{"formula": "Al", "sg": "Fm-3m", "xc": "RPBE", "remark": "not checked against measurements", "Al Frenkel defect formation energy per pair, non-interacting limit [eV]": 3.31}